crystal  space group  theory  result
orthorhombic Au4Ga3Sn  Pmm2  r2SCAN  avg. Bader vol. (Au) 22.3 Å³; avg. Bader vol. (Ga) 14.7 Å³; avg. Bader vol. (Sn) 18.8 Å³
monoclinic FeCr2Te4  C2/m  r2SCAN  free-carrier plasma frequency 1.76 eV; root mean square (RMS) electron velocity on the Fermi surface 3.07 ×10⁵ m/s; product of resistivity and mean free path 64.4 ×10⁻¹⁶ Ω m²; min. plasma freq. 1.57 eV; highest plasma frequency ωp in any direction 1.86 eV; figure of merit ρλ along the optimal transport axis 51.0 ×10⁻¹⁶ Ω m²
NiMn5Cl12  C2/m  r²SCAN+U+rVV10  volume 22 Å3/atom
tetragonal SrNiZn2Ga  P4/mmm  r2SCAN  Re(ε) at 633 nm 12; imaginary part of the dielectric function at 633 nm 20
monoclinic Ag3SbI2F6  C2/m  r²SCAN shifted to the HSE06 gap  index of refraction at 589 nm along a principal axis tilted 33° from a 1.86; refractive index nb at 589 nm 1.92; refractive index at 589 nm at 36° to the c axis 1.99
monoclinic CrRhO4  P21/c  r²SCAN+U  formation energy per atom -1.6 eV per atom
orthorhombic Ca2Zn5Ga  Cmcm  r2SCAN  avg. Bader vol. (Ca) 14.3 Å³; avg. Bader vol. (Zn) 19.7 Å³; avg. Bader vol. (Ga) 28.6 Å³
cubic Fr2LiScF6  Fm-3m  r²SCAN+SOC  hole-band spin splitting 0.00 meV; valence-band spin-splitting constant 0.00 eV Å; conduction-band spin-orbit splitting ΔSO 0.027 eV; conduction-band spin splitting 0.00 meV; SOC-induced spin-splitting parameter α (conduction band) 0.00 eV Å
orthorhombic URuB4  Cmmm  r2SCAN  free-carrier plasma frequency 2.09 eV; root mean square (RMS) electron velocity on the Fermi surface 1.89 ×10⁵ m/s; product of resistivity and mean free path 24.3 ×10⁻¹⁶ Ω m²; min. plasma freq. 2.04 eV; highest plasma frequency ωp in any direction 2.15 eV; figure of merit ρλ along the optimal transport axis 22.4 ×10⁻¹⁶ Ω m²
tetragonal Nd2MgNi2  P4/mbm  r2SCAN  reflectivity at 450 nm 62 %; reflectivity at 550 nm 61 %; reflectivity at 633 nm 61 %; reflectivity at 650 nm 60 %
tetragonal YIn2  I41/amd  r2SCAN  avg. Bader vol. (Y) 17.8 Å³; avg. Bader vol. (In) 29.2 Å³
Fe13Pt3  Amm2  r2SCAN  average Bader charge of Fe 0.23 e; average Bader charge of Pt -0.99 e
rhombohedral Mg2PH  R-3m  r2SCAN  energy above the ground-state hull 66 meV atom⁻¹; E_coh 2.83 eV per atom; mass density 1.64 g/cm^3
tetragonal SrCu8As4  I4/m  r2SCAN  avg. Bader vol. (Sr) 20.0 Å³; avg. Bader vol. (Cu) 12.4 Å³; avg. Bader vol. (As) 22.2 Å³
tetragonal SrMgRhGe2  I-4m2  r2SCAN  volume 20 Å3/atom
orthorhombic Sr2ZnSi  Amm2  r2SCAN  product of resistivity and electron mean free path along the least favourable axis 54.8 ×10⁻¹⁶ Ω m²; current spin polarization 26 %